Computed values

PBE0-D3(BJ)//ωB97X-D3(BJ) predicts that gaseous RhCp(vtms)(CO) (name: carbonyl(cyclopentadienyl)(vinyltrimethylsilane)rhodium) (remark: not checked against measurements) has a vertical ionization energy of 7.32 eV, an adiabatic ionization energy of 6.80 eV, an adiabatic electron affinity of 0.36 eV and an anion vertical detachment energy of 1.18 eV.
CCSD(T)//ωB97X-D3(BJ) predicts that gaseous BMe3(NHMe2) (name: (dimethylamine)trimethylboron) (remark: not checked against measurements) has a vertical ionization energy of 9.54 eV and an adiabatic ionization energy of 8.27 eV.